crystal	space group	system	experiment	method	remark	CBM depth below vacuum [eV]
(010) orthorhombic In$_{5}$AsSb$_{4}$ surface	Imm2, #44	11.4 Å film	-	HISS	-	3.88
Ge9C	R3m	(11-20) surface, 7.8 Å film	-	HSE06	-	4.50
Cs2PbF2Cl2	I4/mmm	(100) surface, 4.9 Å film	-	N12-SX	-	1.07
(010) monoclinic AgHg$_{2}$InS$_{4}$ surface	Cm, #8	4.1 Å film	-	r2SCAN	-	3.92
NaTlO2	I41/amd	(101) surface, 8.5 Å film	-	WC	-	3.49
orthorhombic lithium cyanide (LiCN)	Pnma, #62	(010) slab, 9.1 Å film	-	LAK	-	1.81
(110) tetragonal CdZnS$_{2}$ surface	I$\bar{4}$2d, #122	7.9 Å film	-	rMS-RPBEl	-	3.59
SnF3	Fm-3m	(001) surface, 13.0 Å film	-	HSEsol	-	4.48
trigonal TiHf$_{2}$S$_{6}$	P$\bar{3}$1m, #162	nanosheet, 2 layers	-	LDA	-	5.77
orthorhombic BeSiN2	Pna21	(100) surface, 5.0 Å film	-	HSE06	-	2.23
(100) orthorhombic CuGa$_{2}$AsSe$_{2}$ surface	Cmc2$_{1}$, #36	11.9 Å film	-	r2SCAN+D3(BJ)-ATM	-	3.83
(110) tetragonal PbSn$_{2}$SSe$_{2}$ surface	I4/mmm, #139	5.9 Å film	-	r2SCAN	-	2.97
(001) orthorhombic CsAgCl$_{2}$ surface	-	5.5 Å film	-	PBEsol	-	2.58
(100) orthorhombic MgCd$_{2}$S$_{3}$ surface	Cmc2$_{1}$, #36	6.1 Å film	-	PBEsol	-	3.83
hexagonal YH3O3	P63/m	(0001) surface, 7.0 Å film	-	HSE06	-	1.05
(010) monoclinic BiGaSe$_{3}$ surface	P2$_{1}$/m, #11	15.6 Å film	-	HSE06	doubtful: the cells may differ in a second way, such as a distortion that only some of them made, so their differences needn't come from the stated change	4.07
(100) tetragonal CsRbH$_{2}$Cl$_{4}$ surface	I422, #97	10.7 Å film	-	SG4	-	1.43
(100) triclinic BaSiTe$_{3}$ surface	P$\bar{1}$, #2	11.3 Å film	-	r2SCAN	-	3.44
BaAgI3	C2/m	(001) surface, 10.2 Å film	-	HSE06	-	2.46
CdAt$_{2}$	-	nanosheet	-	TPSS	-	3.73
tetragonal hafnium germanate (HfGeO$_{4}$)	P4/nbm, #125	(100) slab, 10.2 Å film	-	r2SCAN	-	3.60
(11$\bar{2}$0) hexagonal CaCuSb surface	P6$_{3}$/mmc, #194	4.4 Å film	-	PBEsol	-	3.16
WMoTe$_{4}$	-	nanosheet	-	vdW-DF3-opt2	-	4.03
CdTe	P42/mnm	(001) surface, 11.5 Å film	CdTe (cubic, F-43m): electron affinity 4.28 eV	HSE12+SOC	-	3.49
(100) monoclinic LiBaGaP$_{2}$ surface	C2/m, #12	16.2 Å film	-	r2SCAN	-	2.62
AuAlS2	C2/c	(001) surface, 8.8 Å film	-	PBEsol	-	3.93
monoclinic InClBr$_{2}$	C2, #5	nanosheet, 3 layers	-	HSEsol	-	4.19
(100) orthorhombic YCuS$_{2}$ surface	Pnma, #62	13.3 Å film	-	SOGGA	-	3.62
Cs2PbF6	P-3m1	(11-20) surface, 6.4 Å film	-	r2SCAN	-	3.74
monoclinic InSbSe	Pm, #6	nanosheet, 4 layers	-	PBEsol+D3	doubtful	3.77
triclinic In$_{2}$SiS$_{3}$	P$\bar{1}$, #2	nanosheet, 2 layers	-	rVV10	-	3.14
(11$\bar{2}$0) trigonal CsSnSbBr$_{6}$ surface	P312, #149	3.7 Å film	-	vdW-DF-cx	-	3.76